We ran r²SCAN+D3(BJ) on LaYTa2O8 [P2] (+2.4% biaxial strain in the (001) plane, other dimensions held) and found that its average high-frequency dielectric constant is 4.273 and its directionally averaged long-wavelength refractive index is 2.067.
We ran PBEsol on Ba1 O3 Pb1 [C2/m, monoclinic] (remark: doubtful) and found that its average high-frequency dielectric constant is 5.320 and its directionally averaged long-wavelength refractive index is 2.307.
We ran LDA on Al1 O1 P1 Te3 [P1, triclinic] (remark: doubtful) and found that its average high-frequency dielectric constant is 8.726 and its directionally averaged long-wavelength refractive index is 2.954.
When K2 Pb1 S1 Te1 [P21/m, monoclinic] is calculated with r2SCAN, the average high-frequency dielectric constant is 5.009 and the directionally averaged long-wavelength refractive index is 2.238.
We ran r²SCAN+D3(BJ)-ATM on ZnN6 [C2] (-1.6% biaxial strain in the (001) plane) and found that its average high-frequency dielectric constant is 2.976 and its directionally averaged long-wavelength refractive index is 1.725.
When Ca4 F4 S1 Se1 [C2/m, monoclinic] is calculated with PBEsol, the average high-frequency dielectric constant is 3.588 and the directionally averaged long-wavelength refractive index is 1.894.
When Mo1 Na2 O2 Te2 [C2/c, monoclinic] is calculated with PBEsol (remark: doubtful), the average high-frequency dielectric constant is 5.236 and the directionally averaged long-wavelength refractive index is 2.288.
When ordered Cd0.2Zn0.8Te [P3m1, trigonal] (+2% biaxial (0001) strain at constant perpendicular cell length) is calculated with PBEsol (remark: doubtful), the average high-frequency dielectric constant is 8.937 and the directionally averaged long-wavelength refractive index is 2.990.
We ran r2SCAN on Ca1 Cl4 In1 Tl1 [Cm, monoclinic] and found that its average high-frequency dielectric constant is 3.470 and its directionally averaged long-wavelength refractive index is 1.863.
When Mg2Cd3Se2Te3 [Imm2] is calculated with PBEsol (remark: doubtful), the average high-frequency dielectric constant is 7.029 and the directionally averaged long-wavelength refractive index is 2.651.
When F6 I1 Rb1 [R-3, rhombohedral] is calculated with PBEsol, the average high-frequency dielectric constant is 2.351, the directionally averaged long-wavelength refractive index is 1.533, the birefringence (n_e − n_o) is 0.027 and the lowest Γ-point phonon frequency excluding acoustic modes (imaginary reported as negative) is 27.22 1/cm.
We ran PBEsol on LiTa3O8 [C2/c] and found that its average high-frequency dielectric constant is 5.165 and its directionally averaged long-wavelength refractive index is 2.273.
We ran PBEsol on Cu2Al2SeSTe2 [C2] (+3% uniaxial strain along [010], other dimensions held) (remark: doubtful) and found that its average high-frequency dielectric constant is 9.255 and its directionally averaged long-wavelength refractive index is 3.042.
We ran r2SCAN on Be1 S2 Te2 Zn3 [C2, monoclinic] and found that its average high-frequency dielectric constant is 6.652 and its directionally averaged long-wavelength refractive index is 2.579.
When Au2 Cs1 Rb1 Se4 Te2 [C2, monoclinic] is calculated with PBEsol (remark: doubtful), the average high-frequency dielectric constant is 10.31 and the directionally averaged long-wavelength refractive index is 3.211.
When Ca1 Cd1 S4 Zn2 [Amm2, orthorhombic] is calculated with r²SCAN+D4, the average high-frequency dielectric constant is 5.015 and the directionally averaged long-wavelength refractive index is 2.239.
We ran SOGGA on Al1 Bi1 Li1 O6 Sc1 [R3, rhombohedral] (ε_[1-100] = -3%, uniaxial) and found that its average high-frequency dielectric constant is 5.156 and its directionally averaged long-wavelength refractive index is 2.271.
When Ca2 In1 O6 Sb1 [C2/m, monoclinic] (+1.6% biaxial (100) strain at constant perpendicular cell length) is calculated with PBEsol, the average high-frequency dielectric constant is 4.434 and the directionally averaged long-wavelength refractive index is 2.106.
We ran PBEsol on Ba2Cd2O2SeTe [P3m1] (remark: doubtful) and found that its average high-frequency dielectric constant is 5.979 and its directionally averaged long-wavelength refractive index is 2.445.
When Cd4 N6 Nb1 Ta1 [C2, monoclinic] is calculated with PBEsol (remark: doubtful), the average high-frequency dielectric constant is 8.765 and the directionally averaged long-wavelength refractive index is 2.961.
We ran PBEsol on Al1 Ga4 In2 P7 [Imm2, orthorhombic] (+2% [100] uniaxial strain, lateral dimensions fixed) (remark: doubtful) and found that its average high-frequency dielectric constant is 10.70 and its directionally averaged long-wavelength refractive index is 3.270.
When KBrF2 [P63/mmc] (on the lattice of RbBrF2) is calculated with r2SCAN, the average high-frequency dielectric constant is 2.021, the directionally averaged long-wavelength refractive index is 1.422 and the birefringence (n_e − n_o) is 0.208.
When Br2 Cl3 I1 Rb2 S1 [Fmm2, orthorhombic] is calculated with PBEsol, the average high-frequency dielectric constant is 4.763 and the directionally averaged long-wavelength refractive index is 2.183.
We ran r2SCAN on Ca2PbSnO6 [P21/c] and found that its average high-frequency dielectric constant is 4.640 and its directionally averaged long-wavelength refractive index is 2.154.